Task: estimate the transition-state theory on r2SCAN+rVV10 result for the reaction Zn-O + H2O → Zn-OH + H-O of one molecule with one Zn-O bond in a-ZnSnO3 (at one 1.98 Å bond picked for a low product, with the attacked Zn bonded to 5 O, and the leaving O to 2 Zn and 2 Sn at angles of 94°, 102° and 108° to the bond) (remark: not checked against measurements; a learned potential made the glass; other bonds change too; the search is unsure in glasses with a metal; includes the molecule's move from another atom, where it may react more easily; the attacked bond doesn't fully break; no tunnelling or back reaction).
Answer: log10 rate coefficient (s⁻¹, molecule already at the bond, 400 °C) 2.1 and log10 rate coefficient (s⁻¹, molecule already at the bond, 900 °C) 6.9

Task: estimate the transition-state theory on PBE0-D3(BJ) with Lindemann falloff result for the gas-phase reaction CH2CCHCHCHCCH → CHCCHCCHCCH + H2 (remark: the same calculation in ωB97M-V missed its lab check on main-group rates).
Answer: log10(k/s⁻¹) at 300 °C and 100 Pa N2 -19.6

Task: estimate the BEEF-vdW + harmonic transition-state theory on rescaled rev-vdW-DF2 geometries and vibrations result for O diffusion into the Si/Ti-terminated TiSi(210) surface (axes b < c < a, the most weakly bound atom of an adsorbed layer of 10.3 O atoms/nm² (10 per cell), with the others left on the surface, from its most stable site up to 2.15 Å deep to that 2.15 to 4.3 Å deep) (remark: not checked against measurements).
Answer: common logarithm of the first-order rate constant (s⁻¹) at 200 °C -17.9, common logarithm of the first-order rate constant (s⁻¹) at 300 °C -12.5 and common logarithm of the first-order rate constant (s⁻¹) at 400 °C -8.7

Task: estimate the r2SCAN+rVV10 + harmonic transition-state theory on rescaled rev-vdW-DF2 geometries and vibrations result for outward hopping of O at the Si termination of PtSi(011) (b < a < c, 1.3 × 10¹⁴ cm⁻² O, initial state the most stable site at 2.37–4.73 Å, final state the most stable site up to 2.37 Å deep) (remark: not checked against measurements).
Answer: common logarithm of the first-order rate constant (s⁻¹) at 200 °C 4.4, common logarithm of the first-order rate constant (s⁻¹) at 300 °C 5.9 and common logarithm of the first-order rate constant (s⁻¹) at 400 °C 6.9

Q: What does BEEF-vdW + harmonic transition-state theory on rescaled rev-vdW-DF2 geometries and vibrations give for outward diffusion of O at the Ru(10-11) surface (1.5 O atoms/nm², from its most stable site up to 2.15 Å deep to that on the surface) (remark: the same calculation in rev-vdW-DF2 missed its lab check)?
A: The common logarithm of the first-order rate constant (s⁻¹) at 200 °C is 13.0, the common logarithm of the first-order rate constant (s⁻¹) at 300 °C is 13.1 and the common logarithm of the first-order rate constant (s⁻¹) at 400 °C is 13.1.

Task: estimate the BEEF-vdW + harmonic transition-state theory on rescaled rev-vdW-DF2 geometries and vibrations result for inward migration of N at the Si-terminated h-MoSi2(10-11) surface (7 N adatoms per cell (9.8 per nm²), the least tightly bound one going from its lowest-energy absorbed state up to 2.15 Å deep to the lowest-energy one 2.15–4.3 Å deep, the rest staying on the surface) (remark: not checked against measurements; the layer reconstructs the surface, and other reconstructions may be lower; a whole plane shifted sideways, so it may depend on the slab's size).
Answer: common logarithm of the first-order rate constant (s⁻¹) at 200 °C -15.6, common logarithm of the first-order rate constant (s⁻¹) at 300 °C -10.6 and common logarithm of the first-order rate constant (s⁻¹) at 400 °C -7.1

Q: What does BEEF-vdW + harmonic transition-state theory on rescaled rev-vdW-DF2 geometries and vibrations give for N diffusion into the stepped Mo(321) surface (3 N adatoms per cell (5.4 per nm²), the least tightly bound one going from its lowest-energy absorbed state up to 2.15 Å deep to the lowest-energy one 2.15–4.3 Å deep, the rest staying on the surface) (remark: not checked against measurements)?
A: The common logarithm of the first-order rate constant (s⁻¹) at 200 °C is -3.6, the common logarithm of the first-order rate constant (s⁻¹) at 300 °C is -0.7 and the common logarithm of the first-order rate constant (s⁻¹) at 400 °C is 1.3.

Task: estimate the rev-vdW-DF2 + harmonic transition-state theory result for outward F diffusion at the N-terminated (10-11) surface of ε-TaN (1.2 F/nm², most stable site at 2.15–4.3 Å depth → most stable site at depth ≤ 2.15 Å) (remark: not checked against measurements; the saddle leads to a state with a displaced host atom).
Answer: common logarithm of the first-order rate constant (s⁻¹) at 200 °C -15.3, common logarithm of the first-order rate constant (s⁻¹) at 300 °C -10.3 and common logarithm of the first-order rate constant (s⁻¹) at 400 °C -6.8

Q: What does BEEF-vdW + harmonic transition-state theory on rescaled rev-vdW-DF2 geometries and vibrations give for outward diffusion of H at the Sc-terminated ScSi(010) surface (axes c < a < b, the most weakly bound atom of an adsorbed layer of 10.3 H atoms/nm² (6 per cell), with the others left on the surface, from its most stable site 2.15 to 4.3 Å deep to that up to 2.15 Å deep, no tunneling) (remark: not checked against measurements)?
A: The common logarithm of the first-order rate constant (s⁻¹) at 200 °C is 3.7, the common logarithm of the first-order rate constant (s⁻¹) at 300 °C is 5.3 and the common logarithm of the first-order rate constant (s⁻¹) at 400 °C is 6.5.

Task: estimate the RPBE + harmonic transition-state theory on rescaled rev-vdW-DF2 geometries and vibrations result for inward diffusion of N at the W(110) surface (the most weakly bound atom of an adsorbed layer of 10.5 N atoms/nm² (6 per cell), with the others left on the surface, from its most stable site on the surface to that up to 2.15 Å deep) (remark: not checked against measurements; the saddle leads to a state with another adatom moved).
Answer: common logarithm of the first-order rate constant (s⁻¹) at 200 °C -7.6, common logarithm of the first-order rate constant (s⁻¹) at 300 °C -4.0 and common logarithm of the first-order rate constant (s⁻¹) at 400 °C -1.5

Task: estimate the BEEF-vdW + harmonic transition-state theory on rescaled rev-vdW-DF2 geometries and vibrations result for inward diffusion of N at the Al-terminated θ-CuAl2(001) surface (the most weakly bound atom of an adsorbed layer of 5.5 N atoms/nm² (4 per cell), with the others left on the surface, from its most stable site up to 2.15 Å deep to that 2.15 to 5 Å deep) (remark: not checked against measurements; a whole plane shifted sideways, so it may depend on the slab's size).
Answer: common logarithm of the first-order rate constant (s⁻¹) at 200 °C 2.2, common logarithm of the first-order rate constant (s⁻¹) at 300 °C 4.1 and common logarithm of the first-order rate constant (s⁻¹) at 400 °C 5.4

Task: estimate the BEEF-vdW + harmonic transition-state theory on rescaled rev-vdW-DF2 geometries and vibrations result for outward hopping of F at the Al termination of NiAl(100) (1.5 F atoms/nm², from the most stable subsurface site within 2.15 Å of the surface to the most stable surface site) (remark: not checked against measurements).
Answer: common logarithm of the first-order rate constant (s⁻¹) at 200 °C 7.2, common logarithm of the first-order rate constant (s⁻¹) at 300 °C 8.2 and common logarithm of the first-order rate constant (s⁻¹) at 400 °C 8.9